Simulation summary

At the r2SCAN level, FrPH4 (Cmcm, orthorhombic) shows a hole effective mass along the c axis of 0.40 m0, a m*_h,a of 3.0 m0 and an effective hole mass parallel to b of 32 m0.